First-principles data

When gaseous CH2Cl2 (name: dichloromethane) is calculated with ωB97M-V//ωB97X-D3(BJ), the ΔE for cation relaxation from the neutral equilibrium structure is -0.36 eV.
When gaseous IrO2Br (name: bromodioxoiridium) is calculated with ωB97M-V//ωB97X-D3(BJ), the ΔE for cation relaxation from the neutral equilibrium structure is -0.14 eV and the energy of the optimised anion relative to the vertically formed anion is -0.39 eV.
We ran ωB97M-V//ωB97X-D3(BJ) on gaseous HfF2(NMe2) (name: (dimethylamido)difluorohafnium) and found that its ΔE for cation relaxation from the neutral equilibrium structure is -0.23 eV and its energy of the optimised anion relative to the vertically formed anion is -0.01 eV.
When gaseous GaMe2(Me-amd) (name: (N,N'-dimethylacetamidinato)dimethylgallium) is calculated with ωB97M-V//ωB97X-D3(BJ), the ΔE for cation relaxation from the neutral equilibrium structure is -0.29 eV.